| Formula | Symmetry | System | Method | Remark | Result |
|---|---|---|---|---|---|
| clean Si(001)-2×1 | - | band of the scissor of SiH2 bonded to C and Ge (one mode per cell) at the reacting site after the step SiH3CH3(g) → SiH2CH3* + H* (at the two atoms of one dimer (bare Si and bare Ge)), 2.4 nm² cell | GGA-PBEsol | the product may have lower forms | harmonic frequency 888 cm^-1 |
| amorphous-phase InGaZnO4 | - | In atom (bonded to 6 O; 2.71 Å from the defect) at interstitial H (charge +1; as a hydroxyl; nearest metals Zn at 2.4 Å, In at 2.7 Å, In at 2.9 Å, Zn at 2.9 Å and In at 2.9 Å) | r²SCAN | not checked against measurements; a learned potential made the glass; includes a lasting rearrangement of the glass; without the cell's charged background, about 0.2 eV higher per unit of positive charge; with the core hole its sign may differ | In 1s binding energy shift in the initial-state approximation, relative to the In mean in the pristine film -0.09 eV; ΔEB(In 1s, initial state) with respect to the same site in the defect-free cell 0.03 eV |
| NH2/NH-terminated β-Si3N4(0001) (6.0 NH2 nm⁻², 6.0 NH nm⁻²) | - | reaction N-H* + N-SiH2(NEt2)* → (N)2SiH2* + HNEt2 (later ligand exchange; following N-H* + SiH2(NEt2)2 → N-SiH2(NEt2)* + HNEt2; the grafted Si is bonded to one NH of the surface), lateral cell area of 1.50 nm² | HSE06-D3(BJ)//r²SCAN+rVV10 | not checked against measurements | reaction energy to the separated products 0.63 eV; ΔEr to the adsorbed product state, prior to desorption 0.21 eV; energy of desorption of the gaseous product 0.42 eV |
| amorphous oxide with a metal composition of In:Ga:Zn = 2:1:2 | - | In atom (bonded to 6 O; 3.03 Å from the defect) at interstitial H (charge -1; as H on metal; nearest metals Zn at 1.6 Å, Ga at 1.8 Å, In at 3.0 Å, Zn at 3.5 Å and In at 3.5 Å) | r²SCAN | not checked against measurements; a learned potential made the glass; usually not the lowest form at this charge; includes a lasting rearrangement of the glass; without the cell's charged background, about 0.2 eV higher per unit of positive charge; with the core hole its sign may differ | In 1s binding energy shift in the initial-state approximation, relative to the In mean in the pristine film -0.13 eV; ΔEB(In 1s, initial state) with respect to the same site in the defect-free cell 0.07 eV |
| CoCl2* + Si* -> CoCl* + SiCl* step on the Si-terminated CoSi2(111) slab | - | - | RPBE//rev-vdW-DF2 | - | activation energy Ea (reference: reactants adsorbed separately) 0.56 eV |
| gas-phase formation of CH3Si(CH3)2SiH3 and HCl from SiCl(CH3)3 and SiH4 by silylation | - | - | ωB97X-D3(BJ) | - | Si-Si distance (new bond in the first product) 2.33 Å; Si-Si Mayer bond order (new bond in the first product) 0.93; q_Hirshfeld(Si) at the reaction site in the first product 0.29 e; H–Cl internuclear separation for the new bond in the second-listed product 1.28 Å; H-Cl Mayer BO (bond formed, product 2) 0.99 |
| reaction of adsorbed PtF2 with adsorbed H to give adsorbed PtF and HF on silicon-terminated PtSi(011) (lattice constants b < a < c) | - | - | harmonic transition-state theory on r²SCAN+rVV10//rev-vdW-DF2 | the same calculation in rev-vdW-DF2 missed its lab check on barriers; a lower minimum lies just before the saddle; only an estimate, as no saddle converged; further bonds break past the saddle | log10 k_fwd (s⁻¹ per site, unit coverages) at 200 °C 3.3; log10 k_fwd (s⁻¹ per site, unit coverages) at 300 °C 5.0; log10 k_fwd (s⁻¹ per site, unit coverages) at 400 °C 6.2 |
| Pd at the coincidence interface of Cu(111) with Ta-terminated trigonal Ta2N(0001) | - | substituting on the most compressed Cu site, one solute atom per 0.72 nm², matched at 13:9 surface cells, rotated by 13.9°, Ta2N strained by -1.2% and -1.2% | r²SCAN | not checked against measurements; an idealized interface, with no sites tried inside the Ta2N | segregation energy ΔE_seg from a bulk Cu substitutional site (negative if bound) 0.29 eV |
| 4H-carborundum | - | H-Mg pair (H(i)–Mg(Si)), 4H polytype, charge 0, spin 1/2, on the quasi-cubic site of Si, about C1 symmetry, nucleus: Si with 4 C at 1.85 to 1.89 Å, 1.85 Å from the atom with the most spin, the higher in isotropic coupling's size of 2 such | DD-PBE0 on HSE06 geometries | - | Voronoi atomic spin population ρ 0.005 electrons |
| dissociation of Al(CH3CH(CH2)CH3)Br2* into Al(CH3CH(CH2)CH3)Br* and Br* on Al-terminated Al3Ta(110) | - | - | optB88-vdW//rev-vdW-DF2 | this method puts whole depositions too far uphill | reaction energy for separately adsorbed reactants and products 0.39 eV |
| RuO4 (g) + 8 N2H4 (g) = Ru (s) + 12 H2 (g) + 8 N2 (g) + 4 H2O (g) | - | - | CCSD(T) with measured sublimation enthalpies | - | reaction enthalpy ΔH at T = 298 K -15.90 eV |
| the gas-phase reaction SiI2(CH3)2 → C2H6 + SiI2 | - | - | ωB97M(2)//PBE0-D3(BJ) | not checked against measurements | enthalpy of reaction at 298 K 201.6 kJ mol⁻¹ |
| interstitial B at the Σ11 (113)[1-10] symmetric tilt grain boundary in L12 Al3Sc | - | 0.9 solute atoms per nm² | LAK + Landauer transport | the same calculation in r2SCAN missed its lab check on pure metals' clean boundaries; may not be converged | segregation-induced change in GB specific resistance -0.23 fΩ m²; resistance–area product (RA) 1.54 fΩ m²; mean electron reflection probability 46.8 %; conductance per area from the Landauer formula 0.3039 ×10¹⁵ S/m² |
| gaseous Ga(MeCp) | - | name: (methylcyclopentadienyl)gallium | ωB97M-V without VV10//ωB97X-D3(BJ) | - | magnitude of the dipole moment 0.35 D |
| MgO | Fm-3m | vacancy of Mg next to a vacancy of O, charge -1, spin 1/2, about C4v symmetry, nucleus: O with 6 Mg at 2.09 to 2.11 Å, 4.67 Å from the atom with the most spin, mean of 4 alike | r²SCAN on HSE06 geometries | in a test radical the isotropic part was over 25% off the all-electron value | isotropic ¹⁷O HFCC -1.68 MHz; anisotropic ¹⁷O hyperfine coupling constant b (A∥ = a + 2b) -0.18 MHz |
| reaction Al(Me-amd)* → Al* + Me-amd* on Al-terminated θ-CuAl2(001) precovered with 8.2 N per nm² | - | 1.46 nm² cell, Me-amd: N,N'-dimethylacetamidinate | harmonic transition-state theory on r²SCAN+rVV10//rev-vdW-DF2 | the same calculation in rev-vdW-DF2 missed its lab check on clean surfaces' barriers; the surface itself rearranges; the layer rearranges into a higher form than its reference, and a lower one may exist; an adsorbed atom has sunk below the surface; the saddle has no imaginary mode on a rigid slab; the search may have missed a lower arrangement of the layer; may include a further rebuilding of the surface; the barrier may be too low, as DFT didn't follow the whole path; DFT didn't follow the whole path | common logarithm of the rate constant of the back reaction in s⁻¹ per site, at 300 °C and unit coverages -1.4 |
| O on S's site in free-standing monolayer GeS (puckered) | - | - | dielectric-dependent range-separated hybrid r²SCAN | - | stable defect charge q (EF = midgap) 0.00 e; maximum stable defect charge q_max 0.00 e; smallest stable q (signed) -2 e |
| the gas-phase reaction SiF3(NHiPr) → SiF3(NH2) + propene | - | - | transition-state theory on ωB97M-V//PBE0-D3(BJ) | not checked against measurements | log10[k∞(200 °C)/s⁻¹] -19.8; log10[k∞(300 °C)/s⁻¹] -14.0; log10[k∞(400 °C)/s⁻¹] -9.9 |
| gaseous PtF6⁺ | - | quartet, cation of: platinum hexafluoride | ωB97X-D3(BJ) | - | charge on the Pt atom from Hirshfeld population analysis (HPA) 1.25 e; Hirshfeld atomic charge of each F -0.04 e; Pt Hirshfeld spin population 1.36; Hirshfeld spin population per F atom 0.27 |
| the second transition state in the aqueous cleavage of the Ga-O bond of Ga(OH)2(H2O)-OIn(OH)2(H2O) (a cluster model of an oxide of In, Ga, Zn or Sn, such as IGZO or ITO) by HF2⁻ | - | 3 further explicit waters, etchant at 1 mol/L, a path on which the metal first binds the new group; at this point: Ga-F forms | ωB97M-V/SMD//B3LYP-D4 | - | Ga-O Wiberg bond order (bond to the leaving group) 0.50; IAO charge on the central Ga atom 1.36 e; leaving O atom charge (IAO) -0.86 e; bond order (Wiberg) of the nascent Ga–F bond 0.13 |
| amorphous oxide with a metal composition of In:Ga:Zn = 10:1:1 | - | O atom (bonded to 4 In at 2.08 to 2.40 Å), undefected host, quenched structure no. 4 | LAK on r²SCAN geometries | such values missed their lab check; a learned potential made the glass | ¹⁷O NMR quadrupolar coupling parameter C_Q 1.43 MHz |
| gas-phase dissociative ionization e⁻ + Sn(OH)(dmap) → Sn(OH)⁺ + dmap + 2 e⁻ | - | dmap: 1-dimethylamino-2-propoxo | ωB97M-V//ωB97X-D3(BJ) | not checked against measurements | reaction threshold energy from thermochemistry at 0 K 10.86 eV |
| reaction of SiHCl3 with N2H4 to form SiHCl2NHNH2 and HCl in the gas phase | - | - | ωB97X-D3(BJ) | - | entropy change from separated reactants to the transition state on the singlet potential energy surface at 298 K and 1 bar -162.4 J/(mol K); change in zero-point energy on going from the free reactants to the singlet transition state 1.0 kJ mol⁻¹ |
| neutral Hf atom interacting with a neutral Pb atom in vacuum | - | spin-polarized (unrestricted), lowest state found | scalar-relativistic CCSD(T) | unlike r2SCAN's | net number of unpaired spins at a separation of 1.2 Å 2; net number of unpaired spins at a separation of 1.5 Å 0.00 |
| t-phase Hf0.5Zr0.5O2 (P42/nmc) with 3.12% Ca (cation-site basis) and 1.56% compensating O vacancies (O-site basis) | - | coherent with the (001) plane of the polar phase at -2% biaxial strain, in its own most stable orientation, one SQS supercell (Zr16Hf15CaO63) | LDA | the same calculation in r2SCAN+rVV10 missed its lab check | total energy difference with respect to the Pca2_1 ferroelectric film 11.8 meV per formula unit |
| O vacancy in Mo(110)/a-SiO2/Mo(110) with Δn_O = +1.8 nm⁻² | - | in a-SiO2, 7.7 Å from the outermost atomic plane of the electrode at interface 2, coordinated by 2 Si, 8.9×10¹³ cm⁻² | LAK | one site in one model; includes a wider rearrangement of the stack; not checked against measurements | defect formation energy, EF set by the metal electrode, μ from the total energy of the O2 molecule 5.30 eV; energy change on transferring O from this site to an interstitial site within the gate metal (negative if favorable) 4.28 eV |
| antipolar Pbca HfO2 (100) slab in vacuum (6 cation layers) | - | indexed with a = 10.0 Å, b = 5.2 Å, c = 5.0 Å, coverage of 1 NH3 per 26 Å² on each surface | r²SCAN+rVV10 | not checked against measurements | E_surf (mean of both faces, relative to the crystal and free NH3 at 0 K) 1.29 J m⁻²; energy with respect to the bulk monoclinic (P21/c) phase and isolated NH3 at 0 K 377.6 meV per cation; energy of the parent bulk crystal relative to the bulk monoclinic (P21/c) phase 24.0 meV per cation; integral adsorption energy per NH3, starting from the uncovered film (negative for exothermic uptake) -1.769 eV |
| interstitial F in a heterostructure of monoclinic HfO2(001) between Ti3AlC(001) electrodes | - | interface 1, 7.6 Å between the defect and the outermost electrode plane, in m-phase HfO2, 7.5·10¹³ cm⁻² | HSE | one site in one model; the defect moves or rebonds away from this site; run without spin; only one void was searched; not checked against measurements | defect formation energy, EF set by the metal electrode, μ from the total energy of the F2 molecule -4.10 eV |
| Cu self-diffusion along the Σ9 (111)/(-1-15)[1-10] asymmetric tilt grain boundary in fcc Cu | - | - | r²SCAN | this method missed its lab check; may depend on the cell's width | self-interstitial migration barrier along [11-2] (Cu) 1.38 eV |
| OH-terminated amorphous SiO2 (4.1 OH nm⁻²) | - | reaction AlMe2(OiPr) → AlC4H10O* + CH3* (AlMe2(OiPr) = isopropoxodimethylaluminium), slab cell with a surface area of 1.45 nm² | optB88-vdW//r²SCAN+rVV10 | r2SCAN+rVV10 missed its lab check on barriers; one patch of a glass that a learned potential made; the adsorbed and transition states count from slightly different forms of the surface; the slab has a lower form | Ea from the adsorbed state 3.69 eV |
| ZnF2(110) with a single extra ZnF2 formula unit | - | reaction Zn* + 2 F* + Sn(acac)2(g) → ZnF(acac)(g) + SnF(acac)(g) at the added Zn atom (originally bonded to 5 F), A = 1.65 nm² per surface cell | r²SCAN+rVV10 | this method missed its lab check on which materials etch | overall reaction energy per removed atom 1.79 eV |
| atomic I adlayer on Co/Si-terminated CoSi(100) | - | lateral cell area: 1.17 nm² | optB88-vdW//rev-vdW-DF2 | not checked against measurements; at best metastable in rev-vdW-DF2 | average formation energy per adsorbate at a coverage of 7.7 nm⁻², relative to gas-phase I2 -1.14 eV |